Simulation summary

According to DFT-HSE06, C40 VSi2 (P6222) (remark: not checked against measurements) has a ρ₀λ product along a (constant mean free path approximation) of 21.0 ×10⁻¹⁶ Ω m², a ρ₀λ product along c (constant mean free path approximation) of 19.4 ×10⁻¹⁶ Ω m² and an orientation-averaged ρ₀λ figure of merit in the constant-mean-free-path approximation of 20.5 ×10⁻¹⁶ Ω m².
According to DFT-PBEsol, La7Os4C9 (C2/m) (r2SCAN structure, axes b < c < a) has a product of bulk resistivity and electron mean free path ρ_0λ (constant λ, conductivity averaged over directions) of 50.5 ×10⁻¹⁶ Ω m².
At the LAK level, Ga2LaRh3 (P6/mmm) (r2SCAN-relaxed structure) shows a ρ₀λ product along a (constant mean free path approximation) of 24.2 ×10⁻¹⁶ Ω m², a ρ₀λ product along c (constant mean free path approximation) of 5.34 ×10⁻¹⁶ Ω m² and a product of bulk resistivity and electron mean free path ρ_0λ (constant λ, conductivity averaged over directions) of 11.1 ×10⁻¹⁶ Ω m².
According to r2SCAN+SOC, Sr2Pt2Cd (Immm) (r2SCAN structure, axes a < b < c) has a ρ₀λ product along a (constant mean free path approximation) of 13.6 ×10⁻¹⁶ Ω m², a resistivity–mean free path product for transport along b, constant-λ approximation of 14.9 ×10⁻¹⁶ Ω m², a ρ₀λ product along c (constant mean free path approximation) of 26.0 ×10⁻¹⁶ Ω m² and a product of bulk resistivity and electron mean free path ρ_0λ (constant λ, conductivity averaged over directions) of 16.8 ×10⁻¹⁶ Ω m².
According to LAK, RhGe (Pnma) (r2SCAN structure, axes b < a < c) has a ρ₀λ product along a (constant mean free path approximation) of 33.2 ×10⁻¹⁶ Ω m², a resistivity–mean free path product for transport along b, constant-λ approximation of 7.73 ×10⁻¹⁶ Ω m², a ρ₀λ product along c (constant mean free path approximation) of 18.5 ×10⁻¹⁶ Ω m² and a product of bulk resistivity and electron mean free path ρ_0λ (constant λ, conductivity averaged over directions) of 14.1 ×10⁻¹⁶ Ω m².
At the DFT-PBEsol level, AlB2-type niobium diboride (P6/mmm) (r2SCAN-relaxed structure) shows a ρ₀λ product along a (constant mean free path approximation) of 6.08 ×10⁻¹⁶ Ω m², a ρ₀λ product along c (constant mean free path approximation) of 5.93 ×10⁻¹⁶ Ω m² and a product of bulk resistivity and electron mean free path ρ_0λ (constant λ, conductivity averaged over directions) of 6.03 ×10⁻¹⁶ Ω m².
According to DFT-PBEsol, LaNi2Sn2 (I4/mmm) (r2SCAN-relaxed structure) has a ρ₀λ product along a (constant mean free path approximation) of 13.4 ×10⁻¹⁶ Ω m², a ρ₀λ product along c (constant mean free path approximation) of 10.2 ×10⁻¹⁶ Ω m² and a product of bulk resistivity and electron mean free path ρ_0λ (constant λ, conductivity averaged over directions) of 12.1 ×10⁻¹⁶ Ω m².
According to DFT-r2SCAN, Co6Ge6Hf (P6/mmm) (r2SCAN-relaxed structure) has a ρ₀λ product along a (constant mean free path approximation) of 32.3 ×10⁻¹⁶ Ω m², a ρ₀λ product along c (constant mean free path approximation) of 7.93 ×10⁻¹⁶ Ω m² and a product of bulk resistivity and electron mean free path ρ_0λ (constant λ, conductivity averaged over directions) of 15.9 ×10⁻¹⁶ Ω m².